Crystal & Space group & Method & Remark & ΔH_mix relative to AlSCl (P3m1) and AlSeCl (P3m1) [meV/atom] \\
\hline
Al4SeS3Cl4 & P3m1 & B3LYP & doubtful: it includes the strain energy of another functional's geometry & 1.721 \\